At the hybrid DFT (HSE06) level, YAlSbAsO8 (space group I-4m2) shows a calculated smallest direct gap of 3.444 eV.